Computed values

At the a mean-field microkinetic model on r2SCAN+rVV10//rev-vdW-DF2 (worse than guessing on published processes) level, thermal atomic layer deposition of molybdenum on Mo(110) from alternating pulses of MoO$_2$(acac)2 and H$_2$O$_2$ (doses: 10 Pa for 2 s then 100 Pa for 10 s, with 5 s purges, acac: acetylacetonate) (remark: this model missed its lab check; the model has no sink for the precursor's carbon, so any that stays limits growth; saturation is unsure, as dense layers rebuild the surface; no growth of Mo, with solid MoO2 favoured; that may be false, as this functional puts deposition too far uphill) shows a net Mo growth per cycle (200 °C) of 0.00 atoms/nm², a net Mo growth per cycle (300 °C) of 0.00 atoms/nm² and a net Mo growth per cycle (400 °C) of 0.00 atoms/nm².